{"formula": "WMo3Se4Te4", "sg": "Imm2", "xc": "PBE", "hole effective mass m_h* harmonically averaged over directions [m0]": 1.253}
{"formula": "AlW3NbN5", "sg": "P3m1, trigonal", "xc": "MACE-MPA-0 (machine-learned potential)", "elastic stiffness c11 [GPa]": 579.6, "elastic stiffness c12 [GPa]": 288.1, "elastic stiffness c13 [GPa]": 178.5, "elastic stiffness c33 [GPa]": 712.8, "elastic stiffness c44 [GPa]": -684.6}
{"formula": "Ni2Co3Si10", "sg": "C2/m, monoclinic", "case": "under uniaxial strain of -3% in the [100] direction, other dimensions fixed", "xc": "LDA", "computed E_g [eV]": 0.00}
{"formula": "GaAl2P2As", "sg": "Imm2", "xc": "PBE", "formation energy from the elements [eV per atom]": -0.52}